Calculated properties

1. CaCr(PO₄)₂ in #147: r²SCAN+U shifted to the HSE06 gap calculated onset above band gap 0.19 eV, onset of direct absorption at 10 per μm 2.01 eV, direct absorption at 589 nm 25 per μm, efficiency of an ideal solar cell 0.5 μm thick by direct absorption 20.5 %